Simulation summary

O$_6$Sc$_3$Zr in #11 | rev-vdW-DF2 | electronic density of states near the Fermi level (within about 0.4 eV) 0.113 states/eV per atom
PbCd4Te5 in Imm2 | HSE12 | calculated E$_g$ 2.0 eV